B3LYP-D4/C-PCM with 12 explicit outer waters run on Al(C₂H₄NO₂)₂(H₂O)₂⁺ (aq), octahedral, singlet, ligand bound by 2 amine N and 2 carboxyl O; ligand, in any protonation state: glycinate finished: avg. d(Al–O_carboxyl) = 1.864 Å, ⟨r(Al–N_amine)⟩ = 2.041 Å, average Al–OH₂ bond length = 1.914 Å, number of hydrogen bonds donated to outer-sphere water molecules = 7, number of solute–outer water hydrogen bonds with the solute as acceptor = 2
B3LYP-D4/C-PCM with 12 explicit outer waters run on [Al(C₂O₄)₂(H₂O)₂]⁻(aq), octahedral, singlet, ligand bound by 4 carboxyl O; ligand, in any protonation state: oxalate finished: avg. d(Al–O_carboxyl) = 1.894 Å, average Al–OH₂ bond length = 1.926 Å, number of hydrogen bonds donated to outer-sphere water molecules = 4, number of solute–outer water hydrogen bonds with the solute as acceptor = 7
B3LYP-D4/C-PCM with 12 explicit outer waters run on [Al(C₂H₃O₂)₃(H₂O)₃] in aqueous solution, octahedral, singlet, ligand bound by 3 carboxyl O; ligand, in any protonation state: acetate finished: avg. d(Al–O_carboxyl) = 1.906 Å, average Al–OH₂ bond length = 1.925 Å, number of hydrogen bonds donated to outer-sphere water molecules = 3, number of solute–outer water hydrogen bonds with the solute as acceptor = 5
B3LYP-D4/C-PCM with 12 explicit outer waters run on Al(C₂H₄NO₂)(OH)(H₂O)₃⁺ (aq), octahedral, singlet, ligand bound by 1 amine N and 1 carboxyl O; ligand, in any protonation state: glycinate finished: avg. d(Al–O_carboxyl) = 1.884 Å, ⟨r(Al–N_amine)⟩ = 2.051 Å, average Al–OH bond length = 1.819 Å, average Al–OH₂ bond length = 1.949 Å, number of hydrogen bonds donated to outer-sphere water molecules = 8, number of solute–outer water hydrogen bonds with the solute as acceptor = 4